HSE06 predicts that In2Sc2GaN5 [C2/m, monoclinic] has a calculated minimum direct band gap of 2.677 eV. PET-OMat-S (machine-learned potential) gives AuKSe [Cmcm, orthorhombic] (remark: without LO-TO splitting) a maximum zone-center phonon frequency (no LO-TO splitting) of 225 1/cm. HSE06 gives MgSrSbH [P3m1, trigonal] an E_form of -0.76 eV per atom. HSE06 predicts that AuLaSrSTe2 [Cmcm, orthorhombic] ((001)-plane biaxial strain: +1.6%, cell clamped out of plane) has a calculated band gap of 1.45 eV. r2SCAN+D4 gives CuGaSe2 [I-42m] a static dielectric constant of 10.9. Experimentally, CuGaSe2 (chalcopyrite, I-42d) has a static permittivity of 11 (300 K, directional average (2 perpendicular + parallel)/3, IR reflectivity). r2SCAN predicts that SnSrH6 [Fm-3m, cubic] has a lowest ω_opt(Γ) (< 0 if imaginary) of -184.7 1/cm. TASK gives Cs2PoI6 [I4/m, tetragonal] (+1.5% (001) biaxial strain) a calculated minimum direct band gap of 2.669 eV. MS1 gives ferroelectric LiTaO3 [R3c] (-1.5% uniaxial strain along [0001]) an E(ε) − E(0) of 1.966 meV atom⁻¹ and a uniaxial stress σ (positive in tension) of -3.637 GPa. HSE06 predicts that SrZnGa2Sn [Imm2] has a calculated band gap of 0.00 eV. HSE06 gives Zn2Mg2STe2Se [Pm, monoclinic] an E_form of -0.96 eV per atom. PBEsol predicts that ZnMgSeTe [R3m, rhombohedral] (-1.6% (0001) biaxial strain) has a lowest ω_opt(Γ) (< 0 if imaginary) of 45.07 1/cm. vdW-DF-C09 predicts that La2Au3Ag [Pmm2] (remark: doubtful: it includes the strain energy of another functional's geometry) has an E_form of -0.61 eV per atom.